We ran r²SCAN on LaSc$_2$Al$_3$ (space group P4/mmm, No. 123) and found that its mean Bader charge (La) is 1.00 e, its mean Bader charge (Sc) is 1.31 e and its mean Bader charge (Al) is -1.20 e. When SrCuPu2N4 (space group Cmcm) is calculated with r²SCAN, the field gradient Vzz (Sr) is -3.92 ×10²¹ V/m², the field gradient's asymmetry (Sr) is 0.14, the quadrupole coupling size (Sr) is 28.9 MHz, the highest NQR line (Sr) is 4.82 MHz, the field gradient Vzz (Cu) is -0.51 ×10²¹ V/m² and the field gradient's asymmetry (Cu) is 0.38. When Hf$_2$NiP$_2$ (space group P6$_3$/mmc, No. 194) is calculated with r²SCAN, the states at Fermi level with spin-orbit coupling is 0.14 per eV per atom and the cohesive energy with spin-orbit coupling is 5.96 eV/atom. We ran r²SCAN on beta-BiB$_3$O$_6$ (space group P2$_1$/c, No. 14) and found that its energy above hull is 6 meV/atom, its cohesive energy is 6.09 eV/atom, its density is 5.40 g/cm³ and its formation energy with spin-orbit coupling is -2.250 eV/atom. In experiments on BiB3O6 (α, C2), the density is 5.033 g/cm³ (single crystal). When FeNiP (space group I$\bar{4}$m2, No. 119) is calculated with r²SCAN, the log moment slope with log volume is 2.24 and the hydrostatic bulk modulus is 142 GPa. When NbVW$_4$Mo$_2$ (space group P$\bar{4}$m2, No. 115) is calculated with r²SCAN, the quadrupole coupling size (V) is 0.447 MHz, the highest NQR line (V) is 0.096 MHz, the field gradient Vzz (Mo) is -0.74 ×10²¹ V/m², the field gradient's asymmetry (Mo) is 0.52, the quadrupole coupling size (Mo) is 0.394 MHz and the highest NQR line (Mo) is 0.113 MHz. We ran r²SCAN on Y$_4$Rh$_9$Si$_5$ (space group R$\bar{3}$m, No. 166) and found that its bulk modulus is 176 GPa. When Pd$_9$Au$_2$Bi$_4$ (space group P$\bar{3}$m1, No. 164) is calculated with r²SCAN, the states at the Fermi level is 0.31 per eV per atom. When MgAg$_3$Sn (space group Cmcm, No. 63) is calculated with r²SCAN, the width of hyperbolic range is 0.00 eV and the mean interband ε2 from 800 to 2500 nm is 39. When MnCrTeO$_6$ (space group C2/c, No. 15) is calculated with r²SCAN+U, the electrons per atom (filled shells, Mn 3d) is 4.9, the band centre from the valence band top (filled shells, Mn 3d) is -3.96 eV, the electrons per atom (filled shells, Cr 3d) is 4.0, the band centre from the valence band top (filled shells, Cr 3d) is -2.43 eV, the electrons per atom (filled shells, Te 5s) is 0.7 and the band centre from the valence band top (filled shells, Te 5s) is -10.39 eV. We ran r²SCAN+rVV10 shifted to the HSE06 gap on TlAgPu$_2$Br$_8$ (space group P2/m, No. 10) and found that its refractive index at 589 nm (at 39° from a) is 1.90, its refractive index at 589 nm (along b) is 1.99 and its refractive index at 589 nm (at 43° from c) is 2.02. We ran r²SCAN on CaCoRhGe$_2$ (space group I$\bar{4}$m2, No. 119) and found that its log moment slope with log volume is 14.9 and its hydrostatic bulk modulus is 99.7 GPa. We ran r²SCAN+rVV10 on Cs$_3$KCd$_2$Br$_8$ (space group P$\bar{3}$m1, No. 164) and found that its energy above hull is 69 meV/atom, its cohesive energy is 2.85 eV/atom and its density is 3.84 g/cm³. We ran r²SCAN on La$_6$Ni$_2$Ru (space group P2$_1$/c, No. 14) and found that its mean Bader charge (La) is 0.82 e, its mean Bader charge (Ni) is -1.60 e and its mean Bader charge (Ru) is -1.74 e. We ran r²SCAN+rVV10 on IrCl4F6 (space group P21/c) and found that its resistivity times mean free path along worst axis is 653 ×10⁻¹⁶ Ω m² and its spin polarisation of current is -99 %. We ran r²SCAN on CaYS$_2$ (space group P6$_3$/mmc, No. 194) and found that its states at the Fermi level is 0.34 per eV per atom. When BeAl$_2$Se$_4$ (space group I$\bar{4}$, No. 82) is calculated with r²SCAN, the distance to the next valence band is 0.00 eV. When CaMg$_3$Ni$_2$ (space group P6/mmm, No. 191) is calculated with r²SCAN, the volume is 19.3 Å³ per atom. When K$_2$TiF$_8$ (space group C2/m, No. 12) is calculated with r²SCAN, the mean electron mass is 15.00 electron masses. When Tm$_3$O$_4$Cl (space group Cmcm, No. 63) is calculated with HSE (remark: 4f levels left out), the computed least direct gap is 5.74 eV. When YSc$_2$O$_4$ (space group Cmcm, No. 63) is calculated with r²SCAN, the shear modulus is 101 GPa, the Young's modulus is 257 GPa, the Poisson ratio is 0.27, the density is 4.86 g/cm³, the hydrostatic bulk modulus is 184 GPa and the universal anisotropy index is 0.10. When ScNiSb (space group P6$_3$/mmc, No. 194) is calculated with r²SCAN, the colour CIELAB (L*) is 73, the colour CIELAB (a*) is 0.00, the colour CIELAB (b*) is 5 and the colour CIELAB (C*) is 5. When BaSrGa$_2$Si$_2$ (space group P$\bar{3}$m1, No. 164) is calculated with r²SCAN, the bulk modulus is 56 GPa. We ran r²SCAN on Cu6OF11 (space group Amm2) and found that its net moment is 0.28 μB per atom.